Computed values

According to PET-OMat-S (machine-learned potential), a neutral As vacancy (site 2 of 4) in Ga2AlAs2Sb (space group Pm) (24-atom cell, from the pure elements) has a ΔE$_{f}$ of 3.3 eV.
According to DFT-r2SCAN, a neutral V$_{\mathrm{Ga}}$ center in Cu$_{4}$GaGe (space group C2/m, #12) (24-site supercell, all Δμ = 0 relative to the elemental phases) has a ΔE$_{f}$ of 1.4 eV.
According to rev-vdW-DF2, a neutral Pt$_{\mathrm{Mo}}$ center in Mo$_{2}$PtRh (space group P4/mmm, #123) (32-site supercell, all Δμ = 0 relative to the elemental phases) (remark: doubtful: it includes the strain energy of another functional's geometry) has a ΔE$_{f}$ of 0.2 eV.
According to DFT-r2SCAN, a neutral Vac$_{\mathrm{V}}$ center in N$_{4}$Ta$_{3}$V (space group P$\bar{6}$m2, #187) (32-site supercell, all Δμ = 0 relative to the elemental phases) has a ΔE$_{f}$ of 4.1 eV.
At the DFT-PBEsol level, a neutral Co$_{\mathrm{V}}$ center in CoFeMnV (space group F$\bar{4}$3m, #216) (32-site supercell, all Δμ = 0 relative to the elemental phases) (remark: doubtful) shows a ΔE$_{f}$ of 0.5 eV.
At the BEEF-vdW level, a neutral Sn$_{\mathrm{Mg}}$ center in Mg$_{2}$NSnY (space group P4/mmm, #123) (30-site supercell, all Δμ = 0 relative to the elemental phases) (remark: doubtful: it includes the strain energy of another functional's geometry) shows a ΔE$_{f}$ of 2.2 eV.
According to DFT (LDA), a neutral V$_{\mathrm{Pd}}$ center in F$_{4}$PbPd (space group I4/mcm, #140) (24-site supercell, all Δμ = 0 relative to the elemental phases) has a ΔE$_{f}$ of 1.4 eV.
According to rMS-RPBEl, a neutral Ir$_{\mathrm{i}}$ center in CaIr$_{3}$Ti$_{2}$ (space group P4/mmm, #123) (54-site supercell, all Δμ = 0 relative to the elemental phases) (remark: doubtful: it includes the strain energy of another functional's geometry) has a ΔE$_{f}$ of 3.6 eV.
At the DFT-PBEsol level, a neutral V$_{\mathrm{Nb}}$ center (next to 4 Cr and 4 Nb) in CrNb$_{3}$ (space group Fm$\bar{3}$m, #225) (32-atom host supercell, Nb-rich regime) shows a ΔE$_{f}$ of 3.2 eV.
At the PET-OMat-S (machine-learned potential) level, a neutral Mo vacancy in Ti5MoCu2 (space group I4/mmm) (32-atom cell, from the pure elements) shows a ΔE$_{f}$ of 2.5 eV.
According to DFT-PBEsol, a neutral H$_{\mathrm{i}}$ center in Ag$_{2}$Ca$_{3}$Zn (space group Cmmm, #65) (24-site supercell, all Δμ = 0 relative to the elemental phases) has a ΔE$_{f}$ of -0.4 eV.
According to SG4, a neutral V$_{\mathrm{Si}}$ center (next to 3 Ge and 1 Sn) in Ge$_{9}$Si$_{3}$Sn$_{4}$ (space group P1, #1) (32-site supercell, all Δμ = 0 relative to the elemental phases) (remark: doubtful: it includes the strain energy of another functional's geometry) has a ΔE$_{f}$ of 1.2 eV.